Simulation summary

Formula, Symmetry, System, Theory, Remark, Result
Cu6TaVTe8, P-4m2, -, rev-vdW-DF2, doubtful: it includes the strain energy of another functional's geometry, formation energy -0.21 eV/atom
CsErS2, #166, -, r²SCAN, -, largest spin moment on one atom 2.800 μB
In6Al2Sb3P3As2, Cm, -, r²SCAN, -, density 4.952 g/cm³; mean distance to the nearest neighbour 2.569 Å; lattice constant a 14.93 Å; lattice constant b 8.583 Å; lattice constant c 8.648 Å; β of the conventional cell 125.1 °
HgS3Se3Zn5, #6, "Hg_S× center (next to 4 Zn), 24-atom cell, from the pure elements", HSE, doubtful: it includes the strain energy of another functional's geometry, formation energy 4.67 eV
AlIrLa, #62, -, r²SCAN, -, density of states within about 0.4 eV of the Fermi level 0.569 states/eV per atom
Ta2W, -, "(110)-cut slab, about 9 Å thick ({611} on the underlying cubic axes)", GGA-PBEsol, -, work function 3.91 eV
Br2ClCs4H, #10, "V_H× center, 32-atom cell", GGA-PBEsol, -, net spin moment of the cell 1 μB; largest spin moment on one atom 0.024 μB
IrScYZn, -, "(110)-cut slab, about 10 Å thick", r²SCAN, -, theoretical band gap 0.00 eV
CoOsF6, R-3, "(11-20) surface, 13.0 Å film", r²SCAN, -, mean distance to the nearest neighbour 1.919 Å; distance between the film's outermost nuclei 12.89 Å; shortest distance between two atoms 1.800 Å
La6GeTe3S2, C2/m, "(010) surface, 12.9 Å film", r²SCAN, -, density of states within about 0.2 eV of the Fermi level 0.540 states/eV per atom
Bi2O5Sr2, #14, -, r²SCAN, -, lattice constant a 7.176 Å; lattice constant b 7.034 Å; lattice constant c 6.306 Å
CuIn7La2, #99, "V_In× center (site 3 of 5), 30-atom cell", r²SCAN+D3(BJ), -, density of states within about 0.4 eV of the Fermi level 0.358 states/eV per atom
ordered Sn0.4Ge0.2Si0.4, #2, "As_Ge center, 1 in 6", PET-OMat-S (machine-learned potential), -, substitution energy 0.17 eV
ClSbTe, #156, "isolated sheet, 1 layer", HISS+SOC, doubtful, electron affinity 5.28 eV
Pb3Sn2HgSe6, P-1, "Au substituting for Pb (site 2 of 2), 1 in 9", rev-vdW-DF2, doubtful: it includes the strain energy of another functional's geometry, substitution energy 1.73 eV
Eu2IP, #166, "V_Eu× center, 28-atom cell, from the pure elements", MACE-MPA-0 (machine-learned potential), -, formation energy 2.77 eV